Crystal  Symmetry  Functional  Remark  E_form [eV per atom]
Lu2S2Te  Immm, #71  MACE-MPA-0 (machine-learned potential)  -  -1.83
PdAg  P-6m2, #187  HSE06  doubtful: it includes the strain energy of another functional's geometry  -0.10
CuAgAl2Se2Te2  P1  TM  -  -0.36
YLu3S8  P1, #1  rev-vdW-DF2  doubtful: it includes the strain energy of another functional's geometry  -1.94
NaK2P  Fm-3m, #225  BEEF-vdW  -  -0.11
CaPb4S5  Immm, #71  r²SCAN  -  -1.04
Zn4S3Te  Amm2, #38  PET-MAD-S 1.6 (machine-learned potential)  -  -0.85
Zn3Si  Cmmm  r2SCAN+SOC  -  0.22